Compound, Symmetry, System, Theory, Formation enthalpy [eV]
RhCu2Zn5, "C2/m, #12", "neutral zinc vacancy (VZn) (next to 4 Cu, 2 Rh and 6 Zn), 32-site supercell, all Δμ = 0 relative to the elemental phases", r²SCAN+D3(BJ)-ATM, 1.25